DFT results

Within HSE, Bi at the Se position in antimonselite (Sb₂Se₃) (substitutional on Wyckoff letter c (multiplicity 4), antimony coordination number 3, mean neighbour distance 2.87 Å) is found to have a nearest-neighbour distance dNN of Bi (neighbour: Se), charge +1 of 2.72 Å, a magnitude of the Bi displacement from its lattice site for defect charge +1 of 0.72 Å, a nearest-neighbour distance dNN of Bi (neighbour: Sb), charge -1 of 2.91 Å and a magnitude of the Bi displacement from its lattice site for defect charge -1 of 0.22 Å.

Bi at the Mg position in ordered Mg₀.₅Zn₀.₅Se in #115 (atomically ordered alloy) was studied in r2SCAN+rVV10, where its nearest-neighbour distance dNN of Bi (neighbour: Se), charge 0 equals 2.78 Å and its magnitude of the Bi displacement from its lattice site for defect charge 0 equals 0.67 Å.